Calculated properties

DFT-PBEsol predicts that Zr2GaB (space group R-3m) (+1% biaxial strain in the (11-20) plane) has a density of states within about 0.2 eV of the Fermi level of 0.492 states/eV per atom, a mean Fermi velocity of 4.372 10⁵ m/s, an energy relative to the unstrained cell of 2.303 meV/atom and a mean in-plane stress, positive in tension of 2.122 GPa.
DFT (LDA) predicts that SnLa$_4$PTe$_2$ (space group P2/m, no. 10) has a density of states within about 0.2 eV of the Fermi level of 0.359 states/eV per atom.